Si5GeC6 (P31m) by GFN1-xTB (tight binding) => ΔH_mix relative to SiC (P63mc) and GeC (P63mc) -46.75 meV/atom